First-principles data

Compound	Symmetry	Functional	Result
TiSc₃Sb₄	Cmmm	DFT-r2SCAN	mean net atomic charge of Sc from Bader analysis 1.57 e; mean net atomic charge of Ti from Bader analysis 1.36 e; mean net atomic charge of Sb from Bader analysis -1.51 e
Sn₆AuAg	R3̄	DFT-r2SCAN	mean net atomic charge of Ag from Bader analysis -0.39 e; mean net atomic charge of Au from Bader analysis -0.88 e; mean net atomic charge of Sn from Bader analysis 0.21 e
Al₃CoGd₃Ge₂	P6̄2m	DFT-r2SCAN	mean net atomic charge of Gd from Bader analysis 1.39 e; mean net atomic charge of Co from Bader analysis -2.10 e; mean net atomic charge of Al from Bader analysis 0.67 e; mean net atomic charge of Ge from Bader analysis -2.04 e
TaK₂I₂Br₄	P1̄	r²SCAN+rVV10	mean net atomic charge of K from Bader analysis 0.87 e; mean net atomic charge of Ta from Bader analysis 1.96 e; mean net atomic charge of I from Bader analysis -0.58 e; mean net atomic charge of Br from Bader analysis -0.63 e
C8H18Si2	P21/c	r²SCAN+rVV10	mean net atomic charge of Si from Bader analysis 2.96 e; mean net atomic charge of C from Bader analysis -0.80 e; mean net atomic charge of H from Bader analysis 0.03 e
ZnZrBaAs₃	P2₁/m	r²SCAN+rVV10	mean net atomic charge of Ba from Bader analysis 1.36 e; mean net atomic charge of Zr from Bader analysis 1.77 e; mean net atomic charge of Zn from Bader analysis 0.40 e; mean net atomic charge of As from Bader analysis -1.18 e
hexagonal holmium trihydride	-	DFT-r2SCAN	mean net atomic charge of Ho from Bader analysis 1.89 e; mean net atomic charge of H from Bader analysis -0.63 e
Zn₂ScO₆P	C2/c	DFT-r2SCAN	mean net atomic charge of Zn from Bader analysis 1.34 e; mean net atomic charge of Sc from Bader analysis 2.18 e; mean net atomic charge of P from Bader analysis 3.90 e; mean net atomic charge of O from Bader analysis -1.46 e
Nb₅B₂Sb	I4/mcm	DFT-r2SCAN	mean net atomic charge of Nb from Bader analysis 0.83 e; mean net atomic charge of B from Bader analysis -1.38 e; mean net atomic charge of Sb from Bader analysis -1.41 e
FrK2I3	P-3m1	r²SCAN+rVV10	mean net atomic charge of Fr from Bader analysis 0.81 e; mean net atomic charge of K from Bader analysis 0.83 e; mean net atomic charge of I from Bader analysis -0.82 e
Pt₄PdLa₂Sb₃	P4̄m2	DFT-r2SCAN	mean net atomic charge of La from Bader analysis 1.68 e; mean net atomic charge of Pd from Bader analysis -0.30 e; mean net atomic charge of Pt from Bader analysis -1.02 e; mean net atomic charge of Sb from Bader analysis 0.34 e
Mg₂CaSi₂	I4/mmm	DFT-r2SCAN	mean net atomic charge of Ca from Bader analysis 1.40 e; mean net atomic charge of Mg from Bader analysis 1.51 e; mean net atomic charge of Si from Bader analysis -2.21 e
Ir₃CeB₂	P6/mmm	DFT-r2SCAN	mean net atomic charge of Ce from Bader analysis 1.48 e; mean net atomic charge of Ir from Bader analysis -0.52 e; mean net atomic charge of B from Bader analysis 0.04 e
FeCuLa₂O₆	P2₁/c	r²SCAN+U	mean net atomic charge of La from Bader analysis 2.16 e; mean net atomic charge of Cu from Bader analysis 1.35 e; mean net atomic charge of Fe from Bader analysis 1.90 e; mean net atomic charge of O from Bader analysis -1.26 e
PaCuKS₄	P2₁/m	DFT-r2SCAN	mean net atomic charge of K from Bader analysis 0.84 e; mean net atomic charge of Cu from Bader analysis 0.51 e; mean net atomic charge of Pa from Bader analysis 2.31 e; mean net atomic charge of S from Bader analysis -0.92 e
AgBa₂O₂F	R3̄m	DFT-r2SCAN	mean net atomic charge of Ag from Bader analysis 0.36 e; mean net atomic charge of Ba from Bader analysis 1.56 e; mean net atomic charge of O from Bader analysis -1.30 e; mean net atomic charge of F from Bader analysis -0.88 e
Mg₆Se₅S	C2/m	DFT-r2SCAN	mean net atomic charge of Mg from Bader analysis 1.69 e; mean net atomic charge of Se from Bader analysis -1.69 e; mean net atomic charge of S from Bader analysis -1.73 e
HfGd₂O₅	Cmcm	DFT-r2SCAN	mean net atomic charge of Gd from Bader analysis 2.14 e; mean net atomic charge of Hf from Bader analysis 2.70 e; mean net atomic charge of O from Bader analysis -1.40 e
RhGe2	I4/mcm	DFT-r2SCAN	mean net atomic charge of Rh from Bader analysis -0.56 e; mean net atomic charge of Ge from Bader analysis 0.28 e
La3Pt8Zn	R3m	DFT-r2SCAN	mean net atomic charge of La from Bader analysis 1.61 e; mean net atomic charge of Pt from Bader analysis -0.64 e; mean net atomic charge of Zn from Bader analysis 0.32 e
LaPd2P2	P4/nmm	DFT-r2SCAN	mean net atomic charge of La from Bader analysis 1.65 e; mean net atomic charge of Pd from Bader analysis -0.32 e; mean net atomic charge of P from Bader analysis -0.51 e
Gd6CoCl10	P-1	r²SCAN+rVV10	mean net atomic charge of Gd from Bader analysis 1.68 e; mean net atomic charge of Co from Bader analysis -2.37 e; mean net atomic charge of Cl from Bader analysis -0.77 e
BiInRh₂Nb₂	I4̄2d	DFT-r2SCAN	mean net atomic charge of Nb from Bader analysis 1.25 e; mean net atomic charge of Rh from Bader analysis -1.30 e; mean net atomic charge of In from Bader analysis 0.17 e; mean net atomic charge of Bi from Bader analysis -0.09 e
ZnMg₂Ba₂	C2/c	DFT-r2SCAN	mean net atomic charge of Ba from Bader analysis 0.95 e; mean net atomic charge of Mg from Bader analysis 0.16 e; mean net atomic charge of Zn from Bader analysis -2.22 e